formula	space group	case	method	result
tetragonal ThPt12	#139	(110) surface	r²SCAN	electron work function 5.8 eV
rhombohedral Sc2Hf3Co3Cu2Sn2Sb3	#160	-	DD-r²SCANH with spin-orbit coupling	DD-r2SCANH minimum direct gap minus fundamental gap 0.58 eV
orthorhombic Rb2HfO3	#63	-	r²SCAN	self-trapping energy EST of a hole 0.76 eV; single-particle level of the hole polaron measured from the VBM 2.35 eV
orthorhombic K2CuAs	#63	-	r²SCAN+rVV10	enthalpy of formation -0.5 eV/atom